Computed values

tetragonal CaMo2O4 (I4_1/amd) was studied in r2SCAN meta-GGA (remark: without LO-TO splitting), where its highest zone-center phonon frequency equals 598 cm⁻¹. PbMg2H6 (P4/mmm) was studied in DFT (PBEsol) (remark: without LO-TO splitting), where its highest zone-center phonon frequency equals 1709 cm⁻¹. Within DFT (PBEsol), hexagonal Y2In (P6_3/mmc) (uniaxially strained by +1.2% along [1-100]) (remark: without LO-TO splitting) is found to have a highest zone-center phonon frequency of 168 cm⁻¹. Within DFT (PBEsol), orthorhombic CdSn3TeSSe2 (Amm2) (remark: without LO-TO splitting) is found to have a highest zone-center phonon frequency of 161 cm⁻¹.